Simulation summary

PBE+D4 gives bromine substituting for tellurium (Br(Te)) in Bi2ITe (space group No. 166) (x_Br = 25%) (remark: doubtful) a net spin moment of the cell of 0.295 μB and a largest spin moment on one atom of 0.109 μB.

PW91 gives Hf2S6Sn (space group No. 12) (remark: doubtful) an electron effective mass of 0.61 m_e.

PBE0 gives lead substituting for lutetium (Pb(Lu)) in hexagonal Lu2O3 (biaxial ε_∥ = -1.5% on (0001), doping level 1/12) a calculated widest gap near the Fermi level of 3.234 eV, a calculated gap between filled and empty levels of 1.599 eV and a largest spin moment on one atom of 0.287 μB. As measured, undoped Lu2O3 (cubic, Ia-3) has a band gap of 5.8 eV.

DFT-PBE predicts that a (0001)-oriented surface of Ge2Ta (space group No. 180) (thickness t = 11.2 Å) has a work function of 4.35 eV.

DFT (LDA) predicts that a (110)-oriented surface of NbRu2Ti (space group No. 123) (thickness t = 6.6 Å) has a calculated band gap of 0.00 eV.

WC gives a (001)-oriented surface of MoSi6W2 (space group No. 12) (thickness t = 17.9 Å) (remark: doubtful: it includes the strain energy of another functional's geometry) a surface energy of 3.07 J/m2.

DFT-r2SCAN predicts that As substituting for P in InP3 (space group R-3m) (16.7% As) (remark: doubtful) has a density of states within about 0.4 eV of the Fermi level of 0.115 states/eV per atom.

DFT-PBEsol predicts that Cs2LiInCl6 (space group P4/mmm) has a lattice constant a of 5.145 Å, a lattice constant c of 10.58 Å, a density of 3.559 g/cm³, a mean distance to the nearest neighbour of 2.692 Å and a mean distance from In to its 6 nearest neighbours of 2.517 Å.

DFT-PBEsol predicts that bismuth substituting for germanium (Bi(Ge)) in CGeSn2 (space group No. 156) (sublattice concentration 1/9) has a density of states within about 0.4 eV of the Fermi level of 0.266 states/eV per atom.

TPSS gives Zn substituting for Mg in perovskite KMgF3 (space group Pm-3m) (1 in 8) a calculated widest gap near the Fermi level of 6.777 eV and a calculated gap between filled and empty levels of 6.777 eV.

DFT-PBEsol predicts that the (101) surface of Bi2O2Se (space group I4/mmm) (7.5 Å film) has an ionization potential of 4.60 eV. Experiment gives Bi2O2Se (I4/mmm) an ionisation energy of 5.1 eV (n-type, valence band level).

r2SCAN+rVV10 gives antimony substituting for tellurium (Sb(Te)) (site 3 of 4) in MoSeTe (space group No. 6) (x_Sb = 25%) a density of states within about 0.4 eV of the Fermi level of 0.408 states/eV per atom.